{"compound": "Cs1 Li2 O4 Rb1 Si1", "space_group": "P-1", "method": "PBEsol", "remark": "doubtful: two programs disagree under PBEsol", "hole mass (harmonic mean over directions) [m_e]": 3.596}
{"compound": "I1 Na2 O6 Sc1", "space_group": "R-3", "method": "PBEsol", "hole mass (harmonic mean over directions) [m_e]": 3.226, "shear modulus (Hill average) [GPa]": 66.52, "Young's modulus (Hill average) [GPa]": 169.5, "elastic constant C11 [GPa]": 235.9, "elastic constant C12 [GPa]": 76.48}
{"compound": "Hf1 O8 Si1 Sn2", "space_group": "Immm", "method": "LDA", "hole mass (harmonic mean over directions) [m_e]": 1.601}
{"compound": "Se2 Te1 Y2", "space_group": "C2/m", "method": "mBEEF", "hole mass (harmonic mean over directions) [m_e]": 0.431}
{"compound": "Cu1 S1 Sc1 Se1", "space_group": "Cm", "method": "PBEsol", "hole mass (harmonic mean over directions) [m_e]": 0.324, "shear modulus (Hill average) [GPa]": 36.78, "Young's modulus (Hill average) [GPa]": 96.80, "highest zone-centre vibration of the computed cell [cm⁻¹]": 346.9, "energy of mixing from ScCuSe2 and ScCuS2 in the P3m1 structure [meV/atom]": 0.934, "Poisson's ratio (Hill average)": 0.316}
{"compound": "Rb1 S2 Te1", "space_group": "P1", "method": "r2SCAN", "remark": "doubtful", "hole mass (harmonic mean over directions) [m_e]": 0.922}
{"compound": "MoTe2", "space_group": "P-6m2", "system": "sheet, 4 layers", "method": "HSE06", "remark": "doubtful", "hole mass (harmonic mean over directions) [m_e]": 0.553}
{"compound": "S2 Sb2 Te1", "space_group": "R3m", "system": "sheet, 2L", "method": "r2SCAN+D3(BJ)", "hole mass (harmonic mean over directions) [m_e]": 0.720}
{"compound": "4H-AgI", "method": "rVV10", "hole mass (harmonic mean over directions) [m_e]": 0.533}
{"compound": "Cl3 Li1 Zn1", "space_group": "Cmc2_1", "system": "sheet, 2L", "method": "LDA", "hole mass (harmonic mean over directions) [m_e]": 2.872}
{"compound": "Br4 In1 O1 Ta1", "space_group": "C2", "system": "sheet, 1-layer slab", "method": "PBEsol", "hole mass (harmonic mean over directions) [m_e]": 0.448}
{"compound": "Cd2Hg2SiGeSe8", "space_group": "C2", "method": "r2SCAN", "remark": "doubtful", "hole mass (harmonic mean over directions) [m_e]": 0.807}
{"compound": "Ba1 Hf1 Se4 Sr1", "space_group": "Pm", "method": "PBEsol", "hole mass (harmonic mean over directions) [m_e]": 1.109}
{"compound": "La2H4BrCl", "space_group": "P2/m", "method": "rev-vdW-DF2", "hole mass (harmonic mean over directions) [m_e]": 0.562, "energy of mixing from LaH2Br and LaH2Cl in the R-3m structure [meV/atom]": 0.625}
{"compound": "SrZnOTe", "space_group": "P63mc", "method": "PBEsol", "hole mass (harmonic mean over directions) [m_e]": 0.307, "shear modulus (Hill average) [GPa]": 25.94, "Young's modulus (Hill average) [GPa]": 66.67, "elastic constant C11 [GPa]": 101.2, "elastic constant C12 [GPa]": 46.68}
{"compound": "ordered Bi2S0.5Te2Se0.5", "space_group": "Cm", "method": "PBEsol+D3(BJ)", "hole mass (harmonic mean over directions) [m_e]": 0.205}
{"compound": "F1 I2 La1", "space_group": "P6_3/mmc", "method": "r2SCAN+D3(BJ)", "hole mass (harmonic mean over directions) [m_e]": 0.794}
{"compound": "Ge2 K2 Pb1 Se4", "space_group": "C2/m", "method": "PBEsol", "remark": "doubtful", "hole mass (harmonic mean over directions) [m_e]": 0.269}
{"compound": "Li1 Na2 Rh3 S6", "space_group": "R-3", "method": "HSE12s", "hole mass (harmonic mean over directions) [m_e]": 1.647, "shear modulus (Hill average) [GPa]": 41.61, "Young's modulus (Hill average) [GPa]": 105.9, "highest zone-centre vibration of the computed cell [cm⁻¹]": 359.3, "energy of mixing from LiRhS2 and NaRhS2 in the P-3m1 structure [meV/atom]": 12.47, "Poisson's ratio (Hill average)": 0.273}
{"compound": "Fr2 H6 Pd1", "space_group": "Fm-3m", "method": "MS1", "hole mass (harmonic mean over directions) [m_e]": 1.900}
{"compound": "ordered Cd0.25Mg0.25Hg0.5S0.75Se0.25", "space_group": "Pm", "method": "optB88-vdW", "hole mass (harmonic mean over directions) [m_e]": 0.192}
{"compound": "BeZnS2", "space_group": "I-42d", "method": "PBEsol", "hole mass (harmonic mean over directions) [m_e]": 0.593, "shear modulus (Hill average) [GPa]": 47.54, "Young's modulus (Hill average) [GPa]": 120.8, "elastic constant C11 [GPa]": 132.3, "elastic constant C12 [GPa]": 67.59}
{"compound": "Li1 O2 Rb1 Zn1", "space_group": "C2/m", "method": "GAM", "hole mass (harmonic mean over directions) [m_e]": 1.490}
{"compound": "RhTeCl", "space_group": "C2/m", "system": "sheet, 1 layer", "method": "r2SCAN+D3(BJ)", "hole mass (harmonic mean over directions) [m_e]": 4.915}
{"compound": "ordered Cd0.2Hg0.2Zn0.6Se", "space_group": "Imm2", "method": "PBEsol", "hole mass (harmonic mean over directions) [m_e]": 0.116, "shear modulus (Hill average) [GPa]": 21.59, "Young's modulus (Hill average) [GPa]": 57.86, "Poisson's ratio (Hill average)": 0.340, "longitudinal speed of sound in a polycrystal [km/s]": 3.826}
{"compound": "Ca1 Sn2 Te3", "space_group": "Immm", "method": "r2SCAN", "hole mass (harmonic mean over directions) [m_e]": 0.126}
{"compound": "Ba1 O6 Sn1 Sr1 Ti1", "space_group": "F-43m", "method": "WC", "remark": "doubtful", "hole mass (harmonic mean over directions) [m_e]": 1.116}
{"compound": "Cd4SeTe3", "space_group": "Amm2", "method": "LDA", "hole mass (harmonic mean over directions) [m_e]": 0.134}
{"compound": "P2 Sr2 Zn1", "space_group": "Ibam", "method": "AM05", "hole mass (harmonic mean over directions) [m_e]": 0.412}
{"compound": "ordered PtI1.5BrCl0.5", "space_group": "P1", "method": "PBEsol", "remark": "doubtful: the gap is so narrow that the bands may be inverted", "hole mass (harmonic mean over directions) [m_e]": 1.995}
{"compound": "Al1 S1", "space_group": "C2/m", "method": "rev-vdW-DF2", "hole mass (harmonic mean over directions) [m_e]": 1.073}
{"compound": "Bi2 Cs2 O5", "space_group": "P1", "method": "PBEsol+D3(BJ)", "remark": "doubtful", "hole mass (harmonic mean over directions) [m_e]": 1.467}